We ran MACE-MPA-0 (machine-learned potential) on SrBiO2Cl (P21/m, monoclinic) and found that its arithmetic mean of the Voigt and Reuss shear moduli is 17.19 GPa, its E_VRH is 44.59 GPa, its νH is 0.297, its longitudinal wave speed cL in a polycrystal is 3.328 km s⁻¹, its aggregate shear-wave velocity VS is 1.788 km s⁻¹ and its Debye temperature (elastic) is 210.6 K.

We ran LDA on InSnTe (R-3m) (remark: doubtful: the k-points may have missed a band edge, or a crossing of bands) and found that its calculated E_gap is 0.2 eV.

When Ru substituting for Mo in beta-MoB2 (R-3m) (1 in 8) is calculated with HSE06, the density of states within about 0.4 eV of the Fermi energy is 0.218 states/eV per atom.

When a (010) slab of Cu2SiS3 (≈11-Å-thick layer with the outermost S substituted by Se, indices in the ordered crystal's lattice basis) is calculated with HSE06, the calculated minimum vertical band gap is 1.178 eV.

We ran PET-OMat-S (machine-learned potential) on substitutional hafnium on the zirconium site (Hf_Zr) in Mg2ScZrAu2Ag2 (P-4m2, tetragonal) (1-in-4 replacement) and found that its substitution energy is 0.2 eV.

We ran vdW-DF2 on a neutral magnesium interstitial (Mg_i) in Mg3TiTa3N8 (R-3m, rhombohedral) (30 atoms/cell) and found that its density of states within about 0.4 eV of the Fermi energy is 0.271 states/eV per atom.

When Bi3InTe6 (Cmc21) is calculated with PBEsol, the ΔEf is -0.1 eV/atom.

We ran HSE06 on a (110) slab of Zr8Sn (~14 Å slab cut parallel to {100} of the cubic parent structure, with Ti occupying the outermost Zr sites) and found that its magnetic moment is 0.7 μB per atom.

When alpha-PbO2 is calculated with r2SCAN, the arithmetic mean of the Voigt and Reuss shear moduli is 45.57 GPa, the E_VRH is 121.9 GPa, the νH is 0.337, the longitudinal wave speed cL in a polycrystal is 4.394 km s⁻¹, the aggregate shear-wave velocity VS is 2.178 km s⁻¹ and the Debye temperature (elastic) is 303.5 K.

We ran HSE06 on a (010) slab of Ba2InPbP (~10 Å thick, indexed on the ordered crystal's axes) and found that its calculated E_gap is 0.4 eV.

When Hf substituting for Ti (site 2 of 3) in MgTi5Ni6 (C2/m) (1 in 10) is calculated with HSE06, the density of states within about 0.4 eV of the Fermi energy is 0.553 states/eV per atom.

When Hf4Zn5GaAl6 (Cm) (close pair) is calculated with optB88-vdW (remark: doubtful: it includes the strain energy of another functional's geometry), the binding energy Eb of the defect pair (negative for attraction) is 0.033 eV.

When substitutional selenium on the arsenic site (Se_As) (site 1 of 3) in ordered GaP0.125As0.875 (Fmm2, orthorhombic) (1-in-21 replacement) is calculated with rVV10, the calculated width of the largest electronic gap close to EF is 0.311 eV and the calculated highest occupied to lowest unoccupied eigenvalue gap is 0.000 eV.

We ran PBEsol on a (10-10)-oriented surface of ordered Hg0.5Zn0.5O (R-3m, rhombohedral) (3.7 Å slab) and found that its surface energy per unit area is 1.1 J/m^2.

We ran SevenNet-0 (machine-learned potential) on half-Heusler TiPtGe (F-43m, cubic) and found that its longitudinal wave speed cL in a polycrystal is 4.173 km s⁻¹, its aggregate shear-wave velocity VS is 1.492 km s⁻¹ and its Debye temperature (elastic) is 192.8 K.

We ran PET-OMat-S (machine-learned potential) on the (11-20) surface of HfZrTi2N4 (R-3m) (6.2 Å film) and found that its surface energy per unit area is 2.4 J/m^2.

We ran r2SCAN on a neutral vacancy on the iridium sublattice (V_Ir) in IrNi3Si2 (Pmc21, orthorhombic) (24 atoms/cell) and found that its density of states within about 0.4 eV of the Fermi energy is 0.301 states/eV per atom.

We ran r²SCAN+rVV10 on a neutral vacancy on the fluorine sublattice (V_F) (site 3 of 3) in K2H2FeOF5 (C2/c, monoclinic) (44 atoms/cell) and found that its net spin magnetization integrated over the cell is 19 μB and its largest atomic spin magnetic moment is 4.068 μB.

We ran OFR2 on substitutional selenium on the chlorine site (Se_Cl) in KO2Cl (Cmcm, orthorhombic) (1-in-8 replacement) and found that its net spin magnetization integrated over the cell is 1 μB and its largest atomic spin magnetic moment is 0.294 μB.

When Si substituting for Al (3-fold site) in PdAl3 (P21/m) (1 in 36) is calculated with vdW-DF2, the density of states within about 0.4 eV of the Fermi energy is 0.286 states/eV per atom.

When HfZr3Mn4Rh4Ge4 (P-43m, cubic) is calculated with LC-ωPBE, the calculated E_gap is 4.9 eV.

When the (100) surface of MgZnO2 (Pmmn) (7.5 Å film) is calculated with PBEsol, the calculated E_gap is 0.6 eV. Measurements on Mg0.5Zn0.5O (alloy) find a band gap of 4.5 eV (film).

When CdGa4O7 (C2/c) is calculated with HSE06 (remark: doubtful: it includes the strain energy of another functional's geometry), the ΔEf is -1.9 eV/atom.

We ran r2SCAN on neutral nickel on the tin site (Ni_Sn) in UNi4Sn (F-43m, cubic) (pure-element reservoirs, 24-atom supercell) (remark: doubtful) and found that its E_f is -0.2 eV.